Calculations on the (010) face of ordered W₀.₅Mo₀.₅ in Cmmm, No. 65 (9.0 Å thick layer) with PBEsol (remark: doubtful: it includes the strain energy of another functional's geometry) yield a surface energy of 3.35 J/m2.
Calculations on the (10-10) face of hafnium nitride (HfN) in P6₃/mmc, No. 194 (10.8 Å thick layer) with PW91 yield a density of states within about 0.2 eV of the Fermi level of 0.362 states/eV per atom.
With PBEsol, we obtain for In₂Ga₃Al₃N₈ in Pm, No. 6 an energy of formation of -0.75 eV/atom.
With MACE-MPA-0 (machine-learned potential), we obtain for Mg₂PbO₄ in Fd-3m, No. 227 a volume of 12.4 Å³/atom.